First-principles data

Task: estimate the DFT-r2SCAN result for Bi1 Cu1 Mg1 (space group P6$_3$mc, hexagonal).
Answer: Cu-3d N(E$_F$) per eV per Cu atom 0.056, Bi-6s N(E$_F$) per eV per Bi atom 0.020 and Bi-6p N(E$_F$) per eV per Bi atom 0.19

Task: estimate the DFT-r2SCAN result for NbPt3 (space group Pmmn).
Answer: Nb-4d N(E$_F$) per eV per Nb atom 0.74 and Pt-5d N(E$_F$) per eV per Pt atom 0.36

Q: What does DFT-r2SCAN give for Au1 Ga8 (space group I4/mmm, tetragonal)?
A: The Au-5d N(E$_F$) per eV per Au atom is 0.097, the Ga-4s N(E$_F$) per eV per Ga atom is 0.13 and the Ga-4p N(E$_F$) per eV per Ga atom is 0.24.

Q: What does r2SCAN+U give for Ba3 Bi2 Mn1 O9 (space group P$\bar{3}$m1, trigonal)?
A: The Ba-5d N(E$_F$) per eV per Ba atom is 0.001, the Bi-6s N(E$_F$) per eV per Bi atom is 0.078, the Bi-6p N(E$_F$) per eV per Bi atom is 0.022, the Mn-3d N(E$_F$) per eV per Mn atom is 0.28 and the O-2p N(E$_F$) per eV per O atom is 0.060.